Relaxed structures from a DFT study of Ge on Sb's site at the Sb core of the 90° Shockley partial in GaSb (F-43m)

They can include metastable forms and reference structures, such as a clean host or a free molecule. Learned potentials proposed many of the starting structures, and made any amorphous part.

The defect in the dipole's cell (Ga288GeSb287, charge -1), relaxed in r2SCAN:
576
Lattice="21.2393 -21.3152 0.0118 23.7565 21.3152 -0.032 0 0 17.3492" pbc="T T T"
Sb 22.119 -18.206 0.012
Ga 24.595 -17.307 0.01
Sb 24.49 -14.651 0.007
Sb 16.973 -14.638 0.01
Ga 19.484 -13.75 0.013
Ga 26.957 -13.714 0.001
Sb 11.881 -11.096 0.02
Sb 19.446 -11.087 0.009
Sb 26.924 -11.074 -0.002
Ga 21.956 -10.205 0.005
Sb 21.988 -7.546 0.007
Ga 24.498 -6.656 0
Ga 31.93 -6.69 0.003
Ga 9.302 -6.618 0.017
Ga 16.984 -6.644 0.001
Sb 9.212 -3.953 0.018
Sb 17.107 -3.983 -0.005
Sb 24.623 -3.996 -0.001
Ga 4.145 -3.101 0.017
Ga 19.659 -3.109 0.001
Sb 20.014 -0.461 0.001
Ga 1.226 0.45 0.035
Sb 22.857 3.101 -0.003
Sb 38.346 3.06 0.004
Sb 15.517 3.237 -0.002
Ga 25.383 4.006 -0.005
Ga 40.842 4.016 -0.011
Ga 17.997 4.055 0.001
Sb 33.097 6.601 0.022
Sb 18.065 6.688 0.004
Sb 25.5 6.664 -0.002
Ga 28.023 7.545 0.002
Ga 35.626 7.522 -0.006
Ga 20.55 7.564 -0.003
Sb 20.573 10.21 0.001
Sb 28.062 10.21 -0.001
Ga 15.605 11.049 0.024
Ga 23.059 11.108 -0.008
Ga 30.579 11.098 0.012
Sb 23.02 13.764 -0.011
Sb 30.554 13.769 -0.005
Ga 18.046 14.573 -0.017
Ga 25.512 14.657 -0.013
Sb 25.406 17.314 -0.02
Ga 20.39 18.179 -0.019
Sb 3.769 -0.445 0.098
Ga 8.6 0.433 0.077
Ga 33.072 3.905 0.066
Sb 15.576 13.683 0.062
Ga 34.453 -3.283 0.178
Ga 14.95 0.677 0.341
Sb 34.979 -0.698 0.689
Ga 12.661 0.666 1.338
Sb 37.617 -0.66 1.915
Sb 13.229 -3.858 2.003
Sb 11.878 3.157 2.021
Sb 30.627 -11.095 2.141
Ga 13.174 -6.547 2.095
Ga 15.861 -3.043 2.143
Sb 31.103 -0.505 2.115
Sb 23.734 -0.447 2.15
Ga 26.287 0.453 2.088
Ga 42.506 0.469 2.138
Ga 7.031 4.058 2.12
Ga 14.288 4.153 2.131
Ga 9.418 7.595 2.095
Sb 21.646 17.287 2.148
Ga 24.114 18.194 2.146
Sb 18.385 -18.194 2.178
Ga 20.876 -17.294 2.182
Sb 20.753 -14.641 2.177
Sb 28.191 -14.62 2.152
Ga 15.656 -13.796 2.18
Ga 23.247 -13.755 2.173
Sb 15.651 -11.106 2.171
Sb 23.204 -11.1 2.17
Ga 33.127 -10.28 2.157
Ga 10.622 -10.162 2.193
Ga 18.176 -10.207 2.181
Ga 25.694 -10.201 2.17
Sb 33.11 -7.657 2.16
Sb 25.72 -7.551 2.168
Sb 10.634 -7.463 2.18
Sb 18.213 -7.534 2.187
Ga 20.744 -6.658 2.178
Ga 28.217 -6.675 2.155
Sb 5.454 -3.966 2.195
Sb 20.871 -3.995 2.183
Sb 28.307 -4.018 2.161
Ga 37.996 -3.276 2.165
Ga 30.807 -3.167 2.172
Ga 23.402 -3.098 2.164
Ga 7.962 -3.018 2.231
Sb 16.415 -0.428 2.244
Ga 18.908 0.445 2.202
Ga 5.082 0.459 2.249
Sb 4.595 3.102 2.169
Sb 19.15 3.101 2.172
Sb 26.64 3.101 2.152
Ga 36.929 3.855 2.167
Ga 21.647 3.998 2.169
Ga 29.213 3.959 2.157
Sb 29.296 6.636 2.162
Sb 36.883 6.567 2.156
Sb 21.763 6.654 2.166
Sb 14.35 6.763 2.165
Ga 31.84 7.502 2.205
Ga 16.846 7.562 2.173
Ga 24.262 7.559 2.166
Sb 16.852 10.193 2.186
Sb 24.303 10.22 2.165
Sb 31.868 10.199 2.178
Ga 19.327 11.087 2.169
Ga 26.808 11.115 2.165
Sb 19.286 13.733 2.167
Sb 26.785 13.778 2.16
Ga 21.759 14.634 2.159
Ga 29.293 14.684 2.167
Sb 23.769 20.853 2.158
Ga 35.586 -6.818 2.275
Sb 34.285 3.002 2.29
Sb 35.553 -4.188 2.373
Sb 7.674 -0.355 2.414
Ga 33.549 0.432 2.607
Sb 12.67 -0.377 3.871
Ga 12.08 -2.971 4.226
Sb 41.222 -0.466 4.245
Ga 29.878 0.438 4.24
Ga 38.644 0.445 4.2
Ga 10.673 4.111 4.22
Sb 10.656 6.739 4.248
Sb 22.128 -18.203 4.349
Sb 16.97 -14.653 4.342
Sb 24.483 -14.654 4.343
Ga 19.482 -13.762 4.343
Ga 26.961 -13.764 4.336
Sb 19.448 -11.1 4.342
Sb 26.909 -11.119 4.335
Ga 14.394 -10.158 4.33
Ga 21.958 -10.215 4.339
Ga 29.392 -10.249 4.319
Sb 21.993 -7.556 4.339
Sb 29.383 -7.618 4.329
Sb 14.411 -7.463 4.303
Ga 31.884 -6.848 4.332
Ga 24.497 -6.659 4.336
Sb 31.876 -4.232 4.334
Sb 24.615 -4.003 4.332
Ga 19.628 -3.086 4.35
Ga 27.122 -3.113 4.329
Sb 27.387 -0.457 4.302
Ga 1.245 0.459 4.327
Sb 15.435 3.105 4.276
Sb 22.872 3.102 4.334
Sb 38.315 3.092 4.32
Sb 8.206 3.23 4.323
Ga 17.924 3.984 4.334
Ga 25.399 4.002 4.324
Ga 40.838 4.002 4.307
Sb 18.034 6.637 4.34
Sb 25.516 6.667 4.327
Ga 20.523 7.531 4.333
Ga 35.627 7.506 4.335
Ga 13.128 7.605 4.335
Ga 28.041 7.557 4.327
Sb 13.117 10.226 4.34
Sb 20.558 10.183 4.332
Sb 28.088 10.232 4.327
Ga 23.043 11.091 4.333
Ga 30.61 11.144 4.337
Sb 23.008 13.748 4.329
Sb 30.619 13.834 4.328
Ga 18.05 14.594 4.346
Ga 25.498 14.641 4.325
Sb 25.382 17.297 4.318
Ga 20.403 18.197 4.313
Ga 24.604 -17.303 4.351
Sb 11.882 -11.107 4.354
Ga 16.959 -6.606 4.353
Ga 9.387 -6.496 4.357
Sb 39.211 -4.074 4.36
Sb 17.05 -3.934 4.363
Sb 9.413 -3.786 4.359
Ga 4.111 -3.115 4.351
Sb 3.755 -0.456 4.351
Sb 19.995 -0.44 4.423
Ga 15.155 0.432 4.391
Ga 22.547 0.45 4.359
Sb 30.436 3.056 4.358
Sb 33.091 6.589 4.406
Ga 15.618 11.032 4.366
Sb 15.601 13.657 4.407
Ga 34.288 -3.297 4.543
Ga 33.057 3.89 4.467
Ga 8.79 0.663 4.689
Sb 33.799 -0.701 5.067
Ga 11.072 0.654 5.693
Sb 31.15 -0.677 6.265
Sb 37.658 -0.509 6.435
Ga 42.488 0.453 6.42
Sb 11.819 3.143 6.37
Ga 9.429 7.579 6.439
Sb 18.358 -18.206 6.513
Ga 20.856 -17.309 6.516
Sb 20.74 -14.652 6.517
Sb 28.19 -14.611 6.52
Ga 23.237 -13.767 6.514
Ga 15.703 -13.744 6.51
Sb 15.675 -11.072 6.494
Sb 23.192 -11.111 6.512
Sb 30.632 -11.1 6.487
Ga 10.622 -10.167 6.523
Ga 18.197 -10.196 6.508
Ga 25.683 -10.218 6.503
Ga 33.118 -10.246 6.522
Sb 25.702 -7.57 6.508
Sb 33.105 -7.623 6.533
Sb 10.633 -7.47 6.523
Sb 18.232 -7.534 6.503
Ga 20.758 -6.658 6.507
Ga 28.198 -6.712 6.507
Ga 13.169 -6.551 6.493
Sb 28.258 -4.068 6.508
Sb 5.427 -4.002 6.509
Sb 20.886 -4 6.503
Sb 13.217 -3.859 6.482
Ga 30.753 -3.282 6.502
Ga 37.955 -3.175 6.511
Ga 23.417 -3.104 6.508
Ga 7.922 -3.047 6.506
Sb 23.759 -0.455 6.516
Ga 26.27 0.471 6.498
Sb 4.596 3.115 6.51
Sb 19.126 3.091 6.507
Sb 26.621 3.116 6.505
Ga 14.304 4.01 6.462
Ga 21.638 3.985 6.498
Ga 29.174 3.996 6.502
Ga 37.036 3.984 6.527
Ga 7.042 4.07 6.52
Sb 21.757 6.647 6.501
Sb 14.327 6.659 6.485
Sb 29.282 6.663 6.507
Sb 36.949 6.654 6.502
Ga 16.815 7.525 6.51
Ga 24.26 7.544 6.497
Ga 31.818 7.542 6.542
Sb 16.84 10.165 6.532
Sb 24.299 10.205 6.498
Sb 31.859 10.225 6.515
Ga 19.322 11.057 6.502
Ga 26.805 11.095 6.497
Sb 19.295 13.702 6.5
Sb 26.773 13.758 6.492
Ga 21.758 14.641 6.495
Ga 29.278 14.654 6.49
Sb 21.651 17.3 6.488
Ga 24.122 18.205 6.487
Sb 23.797 20.868 6.463
Ga 35.593 -6.805 6.58
Ga 15.813 -3.003 6.555
Sb 7.335 -0.431 6.612
Ga 18.679 0.45 6.582
Ga 4.854 0.454 6.557
Sb 34.518 3.054 6.638
Sb 35.56 -4.175 6.654
Sb 16.074 -0.344 6.738
Ga 35.229 0.477 6.958
Sb 11.072 -0.409 8.203
Sb 14.445 -7.514 8.639
Ga 11.711 -3.001 8.552
Sb 27.561 -0.463 8.599
Sb 41.381 -0.47 8.626
Ga 30.154 0.429 8.566
Ga 38.896 0.43 8.554
Sb 30.476 3.078 8.642
Ga 10.687 4.093 8.558
Sb 10.648 6.719 8.607
Sb 22.119 -18.206 8.687
Ga 24.595 -17.307 8.685
Sb 24.49 -14.651 8.682
Sb 16.973 -14.638 8.685
Ga 19.484 -13.75 8.688
Ga 26.957 -13.714 8.677
Sb 11.881 -11.096 8.695
Sb 19.446 -11.087 8.684
Sb 26.924 -11.074 8.675
Ga 14.405 -10.193 8.668
Ga 21.957 -10.205 8.682
Ga 29.416 -10.198 8.656
Sb 29.433 -7.556 8.678
Sb 21.988 -7.545 8.682
Ga 24.498 -6.656 8.681
Ga 31.93 -6.691 8.702
Ga 9.302 -6.618 8.692
Ga 16.984 -6.644 8.675
Sb 39.198 -4.103 8.658
Sb 9.211 -3.954 8.693
Sb 17.106 -3.983 8.669
Sb 24.626 -3.996 8.682
Sb 31.947 -4.044 8.736
Ga 4.145 -3.101 8.692
Ga 19.659 -3.109 8.676
Ga 27.145 -3.108 8.69
Sb 20.014 -0.461 8.676
Ga 1.226 0.45 8.71
Ga 22.529 0.453 8.659
Sb 8.269 3.111 8.658
Sb 22.857 3.101 8.672
Sb 38.347 3.06 8.681
Sb 15.517 3.237 8.674
Ga 33.074 3.904 8.749
Ga 25.382 4.006 8.673
Ga 40.842 4.016 8.665
Ga 17.997 4.055 8.676
Sb 33.097 6.6 8.698
Sb 18.065 6.688 8.68
Sb 25.5 6.665 8.673
Ga 28.023 7.545 8.677
Ga 35.626 7.522 8.669
Ga 13.13 7.568 8.65
Ga 20.55 7.564 8.671
Sb 13.118 10.195 8.665
Sb 20.572 10.21 8.676
Sb 28.062 10.21 8.673
Ga 15.605 11.048 8.699
Ga 23.058 11.108 8.667
Ga 30.579 11.098 8.686
Sb 15.577 13.681 8.744
Sb 23.02 13.764 8.665
Sb 30.554 13.769 8.67
Ga 18.047 14.572 8.659
Ga 25.511 14.657 8.662
Sb 25.406 17.314 8.655
Ga 20.393 18.179 8.659
Sb 3.769 -0.445 8.774
Ga 8.6 0.433 8.752
Ga 34.456 -3.282 8.876
Ga 14.95 0.677 9.016
Sb 34.973 -0.694 9.381
Ga 12.66 0.666 10.013
Sb 37.618 -0.664 10.592
Sb 13.229 -3.858 10.677
Sb 11.879 3.157 10.697
Sb 28.192 -14.618 10.827
Ga 23.247 -13.754 10.848
Sb 15.651 -11.106 10.846
Sb 23.205 -11.1 10.846
Sb 30.628 -11.091 10.821
Ga 33.121 -10.256 10.841
Ga 25.695 -10.199 10.848
Sb 25.722 -7.55 10.846
Ga 13.174 -6.546 10.769
Sb 28.348 -4.015 10.848
Ga 37.979 -3.283 10.846
Ga 23.399 -3.099 10.844
Ga 15.86 -3.043 10.817
Sb 31.113 -0.552 10.805
Sb 23.734 -0.448 10.825
Ga 26.288 0.451 10.772
Ga 42.506 0.469 10.815
Sb 4.596 3.103 10.844
Sb 19.15 3.101 10.847
Sb 26.64 3.101 10.828
Ga 36.927 3.855 10.843
Ga 21.647 3.999 10.844
Ga 29.212 3.961 10.838
Ga 7.031 4.059 10.795
Ga 14.288 4.152 10.807
Sb 29.296 6.638 10.837
Sb 36.883 6.567 10.831
Sb 21.763 6.655 10.841
Sb 14.35 6.762 10.843
Ga 9.418 7.599 10.77
Ga 16.846 7.564 10.849
Ga 24.261 7.56 10.841
Sb 24.302 10.22 10.839
Ga 19.326 11.088 10.844
Ga 26.807 11.115 10.839
Sb 19.284 13.733 10.844
Sb 26.785 13.779 10.835
Ga 21.757 14.634 10.835
Ga 29.293 14.684 10.841
Sb 21.648 17.287 10.825
Ga 24.116 18.194 10.822
Sb 23.77 20.853 10.834
Sb 18.386 -18.193 10.853
Ga 20.876 -17.294 10.857
Sb 20.753 -14.641 10.852
Ga 15.655 -13.796 10.854
Ga 10.622 -10.161 10.868
Ga 18.176 -10.207 10.855
Sb 33.092 -7.634 10.872
Sb 10.634 -7.463 10.855
Sb 18.212 -7.534 10.861
Ga 35.572 -6.807 10.945
Ga 20.742 -6.659 10.853
Ga 28.216 -6.665 10.852
Sb 5.454 -3.966 10.869
Sb 20.869 -3.995 10.858
Ga 7.962 -3.018 10.905
Sb 16.415 -0.428 10.918
Ga 18.908 0.445 10.877
Ga 5.082 0.46 10.924
Ga 31.84 7.504 10.88
Sb 16.851 10.195 10.864
Sb 31.867 10.2 10.853
Ga 30.887 -3.241 11.025
Sb 34.287 2.998 10.968
Sb 35.535 -4.182 11.078
Sb 7.674 -0.355 11.089
Ga 33.537 0.43 11.308
Sb 12.67 -0.377 12.546
Ga 12.081 -2.971 12.9
Sb 41.22 -0.466 12.92
Ga 29.888 0.431 12.911
Ga 38.641 0.444 12.874
Ga 10.673 4.113 12.895
Sb 10.656 6.741 12.923
Sb 22.129 -18.201 13.024
Ga 24.605 -17.3 13.025
Sb 16.969 -14.653 13.017
Sb 24.486 -14.65 13.017
Ga 19.481 -13.762 13.018
Ga 26.964 -13.755 13.01
Sb 11.882 -11.106 13.029
Sb 19.448 -11.1 13.016
Sb 26.919 -11.109 13.01
Ga 14.393 -10.157 13.004
Ga 21.957 -10.215 13.014
Ga 29.4 -10.222 12.994
Sb 21.991 -7.557 13.013
Sb 29.423 -7.594 13.004
Sb 14.411 -7.463 12.978
Ga 24.494 -6.659 13.01
Ga 16.958 -6.606 13.028
Ga 31.881 -6.644 13.002
Ga 9.387 -6.496 13.032
Ge 31.886 -4.227 13.016
Sb 39.21 -4.074 13.035
Sb 24.616 -4.004 13.006
Sb 17.049 -3.934 13.038
Sb 9.413 -3.785 13.034
Ga 4.112 -3.115 13.025
Ga 19.625 -3.086 13.024
Ga 27.128 -3.127 13.001
Sb 3.755 -0.456 13.026
Sb 27.395 -0.466 12.976
Ga 22.546 0.45 13.033
Ga 1.246 0.46 13.002
Sb 15.436 3.103 12.951
Sb 22.871 3.102 13.008
Sb 30.437 3.052 13.032
Sb 38.315 3.091 12.994
Sb 8.206 3.231 12.998
Ga 17.924 3.984 13.009
Ga 25.399 4.002 12.999
Ga 40.838 4.002 12.982
Sb 18.035 6.638 13.015
Sb 25.516 6.668 13.002
Ga 20.524 7.531 13.008
Ga 35.627 7.507 13.01
Ga 13.127 7.611 13.009
Ga 28.04 7.56 13.001
Sb 13.114 10.231 13.015
Sb 20.558 10.183 13.007
Sb 28.087 10.234 13.002
Ga 15.615 11.041 13.04
Ga 23.043 11.091 13.008
Ga 30.61 11.145 13.011
Sb 23.008 13.748 13.004
Sb 30.619 13.835 13.002
Ga 18.041 14.594 13.021
Ga 25.497 14.641 13
Sb 25.383 17.297 12.993
Ga 20.401 18.197 12.988
Sb 19.994 -0.44 13.098
Ga 15.156 0.431 13.066
Ga 33.055 3.892 13.14
Sb 33.091 6.59 13.08
Sb 15.589 13.665 13.081
Ga 34.127 -3.38 13.217
Ga 8.79 0.664 13.364
Sb 33.789 -0.739 13.745
Ga 11.073 0.654 14.368
Sb 31.14 -0.719 14.925
Ga 30.814 -3.358 15.007
Sb 11.819 3.144 15.044
Sb 37.653 -0.508 15.107
Ga 42.487 0.453 15.093
Ga 14.304 4.009 15.136
Ga 9.43 7.584 15.113
Sb 23.797 20.869 15.138
Sb 18.358 -18.206 15.187
Ga 20.856 -17.309 15.191
Sb 20.74 -14.652 15.191
Sb 28.191 -14.608 15.194
Ga 23.237 -13.766 15.188
Ga 15.702 -13.744 15.184
Sb 15.674 -11.072 15.169
Sb 23.192 -11.111 15.186
Sb 30.634 -11.096 15.157
Ga 10.622 -10.167 15.197
Ga 18.197 -10.196 15.183
Ga 25.683 -10.217 15.175
Ga 33.113 -10.219 15.187
Sb 25.703 -7.57 15.179
Sb 33.087 -7.596 15.168
Sb 10.633 -7.47 15.197
Sb 18.231 -7.534 15.178
Ga 20.757 -6.658 15.18
Ga 28.195 -6.704 15.16
Ga 13.169 -6.551 15.168
Sb 28.289 -4.066 15.172
Sb 5.428 -4.001 15.184
Sb 20.883 -4.001 15.177
Sb 13.217 -3.859 15.157
Ga 37.937 -3.175 15.176
Ga 23.413 -3.105 15.176
Ga 7.922 -3.046 15.181
Ga 15.813 -3.004 15.23
Sb 23.76 -0.456 15.189
Ga 4.855 0.454 15.232
Ga 26.271 0.469 15.163
Sb 4.596 3.116 15.184
Sb 19.126 3.091 15.181
Sb 26.621 3.115 15.177
Ga 21.638 3.985 15.173
Ga 29.173 3.999 15.169
Ga 37.033 3.984 15.2
Ga 7.043 4.072 15.194
Sb 21.757 6.647 15.176
Sb 14.328 6.659 15.156
Sb 29.281 6.665 15.18
Sb 36.949 6.654 15.176
Ga 16.815 7.528 15.184
Ga 24.26 7.544 15.171
Ga 31.817 7.544 15.215
Sb 16.839 10.168 15.205
Sb 24.299 10.205 15.173
Sb 31.859 10.226 15.189
Ga 19.321 11.058 15.177
Ga 26.805 11.096 15.172
Sb 19.293 13.703 15.173
Sb 26.773 13.758 15.167
Ga 21.756 14.641 15.17
Ga 29.278 14.655 15.165
Sb 21.651 17.3 15.162
Ga 24.122 18.206 15.161
Ga 35.578 -6.794 15.258
Sb 35.54 -4.165 15.296
Sb 7.335 -0.431 15.287
Ga 18.679 0.45 15.257
Sb 34.517 3.053 15.308
Sb 16.074 -0.344 15.413
Ga 35.214 0.471 15.608
Sb 11.072 -0.409 16.877
Ga 11.711 -3.001 17.227
Ga 30.154 0.429 17.194
Ga 38.894 0.431 17.223
Ga 10.687 4.093 17.231
Ga 14.405 -10.193 17.342
Ga 29.416 -10.199 17.325
Sb 29.433 -7.556 17.335
Sb 14.445 -7.514 17.314
Sb 39.194 -4.103 17.321
Sb 31.947 -4.042 17.327
Ga 27.141 -3.106 17.328
Sb 27.561 -0.462 17.268
Sb 41.379 -0.47 17.299
Ga 22.53 0.453 17.331
Sb 8.269 3.111 17.332
Sb 30.475 3.079 17.308
Sb 10.648 6.719 17.28
Ga 13.13 7.568 17.319
Sb 13.118 10.195 17.323
